Simulation summary

Compound; Symmetry; Method; ΔEg (HSE06) at 1% in-plane tensile strain [meV]
AlSiTe; R-3m; HSE06, on optB86b-vdW's cells; 3.0
Mg2Ga2Te5; P-3m1; HSE06, on optB86b-vdW's cells; -85
monoclinic GeAs; C2/m; HSE06, on rev-vdW-DF2's cells; -164